First-principles data

At the r2SCANh level, Ag2MnS2 (Cc) shows a maximum on-site magnetic moment of 4.25 μB, a magnetization of 0.00 T and a FM stabilisation energy against the most favourable competing order of -60 meV per magnetic atom.
According to r2SCAN, Al13Fe2Ce3 (P-4m2, No. 115) (remark: the magnetic order is undecided) has a maximum on-site magnetic moment of 1.94 μB, a magnetization of 0.03 T and an absolute value of the spin polarization at E_F of 38 %.
At the r2SCAN level, GaCoFeTi (F-43m, No. 216) shows a heat of formation of -0.36 eV atom⁻¹.
According to HSEsol, CsScTe2 (I-42d) has an average volume per atom of 43.9 Å³/atom.
At the r2SCAN+rVV10 level, Be2MnP2 (I-42d, No. 122) shows a maximum on-site magnetic moment of 3.33 μB, a magnetization of 0.00 T and a FM stabilisation energy against the most favourable competing order of -539.9 meV per magnetic atom.
At the r2SCAN+rVV10 level, Mo4Nd2LiKO16 (C2/c, No. 15) shows a heat of formation of -2.65 eV atom⁻¹.
At the r2SCAN+U level, Co2(PO4)F (C2/m) shows a total magnetic moment per atom of 0.00 μ_B/atom.
At the r2SCANh level, InBa2KO4 (I-42m, No. 121) shows an average volume per atom of 18.0 Å³/atom.